[r²SCAN] MgAuIn (P-62m): density = 9.24 g/cm³, energy above competing phases = 46 meV/atom, cohesive energy = 2.92 eV/atom, states at Fermi level = 0.31 per eV per atom
[r²SCAN] orthorhombic BPd3 (Pnma): density = 10.78 g/cm³, energy above competing phases = -8 meV/atom, cohesive energy = 4.89 eV/atom, states at Fermi level = 0.36 per eV per atom; vs expt.: density = 10.925 g/cm³ (X-ray)
[r2SCAN+rVV10] CsCa(CN)3 (Fm-3m): density = 1.85 g/cm³, energy above competing phases = 332 meV/atom, cohesive energy = 5.45 eV/atom
[PBE] BaOs2Si2 (I4/mmm): density = 9.29 g/cm³, energy above competing phases = -61 meV/atom, cohesive energy = 5.95 eV/atom, states at Fermi level = 0.46 per eV per atom
[r2SCAN+rVV10] cubic CaF4K2 (Fd-3m): density = 2.38 g/cm³, cohesive energy = 4.48 eV/atom
[r²SCAN] NpPd2Ge2 (I4/mmm): density = 10.55 g/cm³, energy above competing phases = -19 meV/atom, cohesive energy = 4.78 eV/atom, states at Fermi level = 0.52 per eV per atom
[r2SCAN+rVV10] trigonal AsInO6Sn (P312): density = 6.61 g/cm³, cohesive energy = 4.61 eV/atom
[r2SCAN+rVV10] ScGaSeS2 (P-3m1): density = 3.73 g/cm³, energy above competing phases = 30 meV/atom, cohesive energy = 4.65 eV/atom
[r²SCAN] DyGa3Te4 (P2/m): density = 5.70 g/cm³, energy above competing phases = 84 meV/atom
[r²SCAN] trigonal K2P2Th (P-3m1): density = 4.07 g/cm³, energy above competing phases = 46 meV/atom, cohesive energy = 3.79 eV/atom
[r2SCAN+rVV10] spinel In2S4Zn: density = 4.72 g/cm³, energy above competing phases = -9 meV/atom, cohesive energy = 3.59 eV/atom; vs expt.: density = 4.74 g/cm³ (spinel, prepared at 40 kbar and 670 K, quenched)
[r2SCAN+rVV10] trigonal CdCsO4P (P31c): density = 4.53 g/cm³, cohesive energy = 4.65 eV/atom
[r²SCAN] orthorhombic BaInLuO4 (Pnma): density = 8.01 g/cm³
[r²SCAN] rhombohedral AcN2Zr (R-3m): density = 9.26 g/cm³, energy above competing phases = 70 meV/atom, cohesive energy = 6.24 eV/atom, states at Fermi level = 0.27 per eV per atom
[r²SCAN] double perovskite NbO6Sr2Y: density = 5.34 g/cm³, energy above competing phases = -34 meV/atom, cohesive energy = 6.51 eV/atom
[r2SCAN+rVV10] TlCl (Pm-3m): density = 7.29 g/cm³, energy above competing phases = -215 meV/atom, cohesive energy = 3.05 eV/atom; vs expt.: density = 7.004 g/cm³ (cubic), cohesive energy = 2.6 eV per atom